DFT results

Formula; Space group; System; Theory; Remark; Result
IrPt7; Fm-3m; -; r²SCAN+SOC; -; density of electronic states g(E) within roughly 0.4 eV on either side of the Fermi level 1.357 states/eV per atom
MgScPt; P31m; -; vdW-DF3-opt1; -; density of electronic states g(E) within roughly 0.4 eV on either side of the Fermi level 0.771 states/eV per atom
Mo3Se6TaTe2; P3m1; -; PBEsol; -; "density of electronic states g(E) within roughly 0.4 eV on either side of the Fermi level 0.276 states/eV per atom; highest spin magnetic moment among all atomic sites 0.000 μ_B"
C5Hf2Nb2V; R-3m; neutral Hf vacancy, 40-atom cell; HSE06; -; density of electronic states g(E) within roughly 0.4 eV on either side of the Fermi level 0.202 states/eV per atom
GeSnTe3; -; two-dimensional (2D) nanosheet; PBEsol; doubtful: the average over energy may be far from the value at the Fermi level itself, and can even change the other way; density of electronic states g(E) within roughly 0.4 eV on either side of the Fermi level 0.388 states/eV per atom
Mn2W; P63/mmc; Mo substitutional on Mn (site 1 of 2), 1 in 24; SOGGA; -; density of electronic states g(E) within roughly 0.4 eV on either side of the Fermi level 1.274 states/eV per atom
AgCu6In; P-6m2; neutral Cu vacancy (site 2 of 2), 24-atom cell; PBEsol; -; density of electronic states g(E) within roughly 0.4 eV on either side of the Fermi level 0.285 states/eV per atom
IrNb; P4/mmm; Lu substitutional on Nb, 1 in 16; HSE12s; -; density of electronic states g(E) within roughly 0.4 eV on either side of the Fermi level 0.677 states/eV per atom
Co3Mn2Ni2Pt; Cmmm; -; AM05; -; "density of electronic states g(E) within roughly 0.4 eV on either side of the Fermi level 1.525 states/eV per atom; spin polarisation of the electronic states near the Fermi level -12.03 %; highest spin magnetic moment among all atomic sites 3.050 μ_B"
Pd3Pt; P-6m2; Cu substitutional on Pt, 1 in 9; r2SCAN; -; density of electronic states g(E) within roughly 0.4 eV on either side of the Fermi level 1.626 states/eV per atom
FeGe8Y4; Pmm2; -; v2-sregTM; -; "density of electronic states g(E) within roughly 0.4 eV on either side of the Fermi level 0.489 states/eV per atom; spin polarisation of the electronic states near the Fermi level -16.14 %; highest spin magnetic moment among all atomic sites 1.518 μ_B"
CoMnSb; Fm-3m; -; HSE06; -; "density of electronic states g(E) within roughly 0.4 eV on either side of the Fermi level 0.409 states/eV per atom; spin polarisation of the electronic states near the Fermi level -11.12 %; highest spin magnetic moment among all atomic sites 4.390 μ_B"
Cu8InNi4Sn3; I4mm; -; SOGGA11; -; density of electronic states g(E) within roughly 0.4 eV on either side of the Fermi level 0.460 states/eV per atom
Ru; -; -; PBEsol; -; density of electronic states g(E) within roughly 0.4 eV on either side of the Fermi level 0.768 states/eV per atom
MgPd4Si3Sr2; P-4m2; -; HSE06; -; density of electronic states g(E) within roughly 0.4 eV on either side of the Fermi level 0.418 states/eV per atom
LaAl4; I4/mmm; neutral Al vacancy (4-fold site), 25-atom cell; r²SCAN+rVV10; -; density of electronic states g(E) within roughly 0.4 eV on either side of the Fermi level 0.437 states/eV per atom
In3Zr5; P63/mcm; neutral Zr vacancy (8-fold site), 32-atom cell; r²SCAN+SOC; -; density of electronic states g(E) within roughly 0.4 eV on either side of the Fermi level 1.003 states/eV per atom
MnTa3; P4/mmm; vanadium substitutional on Ta (13-fold site), 1 in 24; r2SCAN; -; density of electronic states g(E) within roughly 0.4 eV on either side of the Fermi level 0.672 states/eV per atom
Y3Mn2Ge7; Cmmm; -; optB88-vdW; -; density of electronic states g(E) within roughly 0.4 eV on either side of the Fermi level 0.589 states/eV per atom
Hf3S3Se2Te; P3m1; As substituting for Te, 1 in 4; LDA; -; density of electronic states g(E) within roughly 0.4 eV on either side of the Fermi level 0.172 states/eV per atom
AlNb2Ru3; P4/mmm; neutral antisite Nb on the Ru sublattice (8-fold site), 24-atom cell; HSE06; -; density of electronic states g(E) within roughly 0.4 eV on either side of the Fermi level 0.261 states/eV per atom
Bi2CuZr6; P31m; -; HSE06; -; density of electronic states g(E) within roughly 0.4 eV on either side of the Fermi level 0.587 states/eV per atom
BC11Mo4Si4Ta4; P3m1; -; rSCAN; -; density of electronic states g(E) within roughly 0.4 eV on either side of the Fermi level 0.417 states/eV per atom
Rh3Al4; R-3m; -; PBEsol; -; density of electronic states g(E) within roughly 0.4 eV on either side of the Fermi level 0.421 states/eV per atom